Computed values

ωB97M-V//ωB97X-D3(BJ) predicts that gaseous ZnH(iPr) (name: hydrido(isopropyl)zinc) (remark: not checked against measurements) has a vertical ionisation energy (VIE) of 8.98 eV and an adiabatic ionisation energy of 8.30 eV.
B2GP-PLYP-D3(BJ)//ωB97X-D3(BJ) gives gaseous Mo(cod) (name: (1,5-cyclooctadiene)molybdenum) (remark: not checked against measurements) a vertical ionisation energy (VIE) of 6.24 eV and a vertical EA of 0.42 eV.
PBE0-D3(BJ)//ωB97X-D3(BJ) predicts that gaseous WOCl4(NHMe2) (name: tetrachloro(dimethylamine)oxotungsten) (remark: not checked against measurements) has a vertical ionisation energy (VIE) of 10.30 eV, an adiabatic ionisation energy (cation relaxes to weakly associated fragments) of 8.56 eV, a vertical EA of 2.97 eV, an adiabatic electron affinity of 3.22 eV and a vertical detachment energy of the anion of 3.44 eV.
r2SCAN-D4//ωB97X-D3(BJ) gives gaseous MoCl(OEt) (name: chloro(ethoxo)molybdenum) (remark: not checked against measurements) a vertical ionisation energy (VIE) of 7.66 eV, an adiabatic ionisation energy of 7.19 eV, a vertical EA of 0.58 eV, an adiabatic electron affinity of 1.41 eV and a vertical detachment energy of the anion of 1.94 eV.
B2GP-PLYP-D3(BJ)//ωB97X-D3(BJ) predicts that gaseous RuCp(SiH3)(CO) (name: carbonyl(cyclopentadienyl)(silyl)ruthenium) (remark: not checked against measurements) has a vertical ionisation energy (VIE) of 8.19 eV, an adiabatic ionisation energy of 7.38 eV, a vertical EA of 0.49 eV, an adiabatic electron affinity EA_ad (anion undergoes rearrangement) of 1.20 eV and a VDE (rearranged anion) of 2.33 eV.
ωB97M-V//ωB97X-D3(BJ) predicts that gaseous RuMe3 (name: trimethylruthenium) (remark: not checked against measurements) has a vertical ionisation energy (VIE) of 7.55 eV, an adiabatic ionisation energy of 7.41 eV, a vertical EA of 0.75 eV, an adiabatic electron affinity of 0.88 eV and a vertical detachment energy of the anion of 0.85 eV.
B2GP-PLYP-D3(BJ)//ωB97X-D3(BJ) gives gaseous Zr(NH2)3 (name: triamidozirconium) (remark: not checked against measurements) a vertical ionisation energy (VIE) of 5.77 eV, an adiabatic ionisation energy of 5.74 eV, an adiabatic electron affinity of 0.20 eV and a vertical detachment energy of the anion of 0.37 eV.
B2GP-PLYP-D3(BJ)//ωB97X-D3(BJ) predicts that gaseous SnMe3(vinyl) (name: trimethyl(vinyl)tin) (remark: not checked against measurements) has a vertical ionisation energy (VIE) of 9.47 eV and an adiabatic ionisation energy of 8.49 eV.
B2GP-PLYP-D3(BJ)//ωB97X-D3(BJ) gives gaseous HfCp2Cl (name: chlorobis(cyclopentadienyl)hafnium) (remark: not checked against measurements) a vertical ionisation energy (VIE) of 5.89 eV, an adiabatic ionisation energy of 5.86 eV, a vertical EA of 0.29 eV, an adiabatic electron affinity of 0.48 eV and a vertical detachment energy of the anion of 0.59 eV.
B2GP-PLYP-D3(BJ)//ωB97X-D3(BJ) gives gaseous ScCp2 (name: bis(cyclopentadienyl)scandium) (remark: not checked against measurements) a vertical ionisation energy (VIE) of 5.09 eV and an adiabatic ionisation energy of 5.04 eV.
r2SCAN-D4//ωB97X-D3(BJ) gives gaseous Ti(CH2SiMe3)Cl3 (name: trichloro(trimethylsilylmethyl)titanium) (remark: not checked against measurements) a vertical ionisation energy (VIE) of 9.42 eV, a vertical EA of 1.39 eV, an adiabatic electron affinity of 1.97 eV and a vertical detachment energy of the anion of 2.33 eV.
PBE0-D3(BJ)//ωB97X-D3(BJ) gives gaseous Sc(NH2)3 (name: triamidoscandium) (remark: not checked against measurements) a vertical ionisation energy (VIE) of 8.45 eV and an adiabatic ionisation energy of 8.12 eV.